r2SCAN+D3(BJ) run on As2 Ba1 O11 Ta2 in No. 166 (remark: without LO-TO splitting) finished: maximum zone-center phonon frequency (no LO-TO splitting) = 1074 1/cm
DFT (PBEsol) run on Cd1 K1 Na1 Te2 in No. 119 (remark: without LO-TO splitting) finished: maximum zone-center phonon frequency (no LO-TO splitting) = 210 1/cm
hybrid DFT (HSE06) run on As1 Cs1 Li4 P1 Rb1 in No. 25 (remark: without LO-TO splitting) finished: maximum zone-center phonon frequency (no LO-TO splitting) = 462 1/cm
r2SCAN+rVV10 run on Ge1 Te1 in No. 31 (remark: without LO-TO splitting) finished: maximum zone-center phonon frequency (no LO-TO splitting) = 145 1/cm; vs experimental value: Ge1 Te1 (rhombohedral, R3m): highest zone-centre phonon 123 cm⁻¹ (A1 mode, Raman)
r2SCAN+rVV10 run on S3 Sn2 Te3 Zr1 in No. 156 (remark: without LO-TO splitting) finished: maximum zone-center phonon frequency (no LO-TO splitting) = 313 1/cm
DFT (r2SCAN) run on Cl5 F3 Pd2 in No. 8 (remark: without LO-TO splitting) finished: maximum zone-center phonon frequency (no LO-TO splitting) = 623 1/cm
HSE12s run on Al1 Co2 Mn1 in No. 225, under biaxial strain of +1.6% in the (001) plane, other dimensions fixed (remark: doubtful; without LO-TO splitting) finished: maximum zone-center phonon frequency (no LO-TO splitting) = 256 1/cm
MACE-MPA-0 (machine-learned potential) run on Cu1 Ni2 Zr1 in No. 139 (remark: without LO-TO splitting) finished: maximum zone-center phonon frequency (no LO-TO splitting) = 212 1/cm
DFT (PBEsol) run on Ba1 Co2 N2 Pd2 Sr3 in No. 69, (010) biaxial strain, ε = -0.5% (remark: without LO-TO splitting) finished: maximum zone-center phonon frequency (no LO-TO splitting) = 894 1/cm
DFT (r2SCAN) run on Si2 Ti2 V1 in No. 127, uniaxial [110] strain of +1% (remark: without LO-TO splitting) finished: maximum zone-center phonon frequency (no LO-TO splitting) = 490 1/cm
MACE-MPA-0 (machine-learned potential) run on Ni2CuAl in Pmmm (remark: without LO-TO splitting) finished: maximum zone-center phonon frequency (no LO-TO splitting) = 294 1/cm
DFT (PBEsol) run on F6 P1 Tl1 in No. 166, under biaxial strain of +1.6% in the (0001) plane, other dimensions fixed (remark: without LO-TO splitting) finished: maximum zone-center phonon frequency (no LO-TO splitting) = 780 1/cm